Simulation summary

Compound  Case  Functional  Remark  Result
the reaction H2* → 2 H* on Mo(110) precovered with 1.7 (CH3)3CN per nm²  1.75 nm² cell  optB88-vdW//rev-vdW-DF2  the same calculation in rev-vdW-DF2 missed its lab check on clean surfaces' barriers  activation energy (Ea) relative to the adsorbed reactant state 0.08 eV; ETS − E(separately adsorbed products) 1.19 eV; ETS − E(gas-phase reactant) -0.26 eV
H loss from SiHI2* to give SiI2* and H* on Si-terminated C49-TiSi2(021) (a axis shortest, b axis longest)  -  optB88-vdW//rev-vdW-DF2  the same calculation in rev-vdW-DF2 missed its lab check; the surface itself rearranges; a lower path, on which other bonds change too, may exist  activation energy (Ea) relative to the adsorbed reactant state 0.48 eV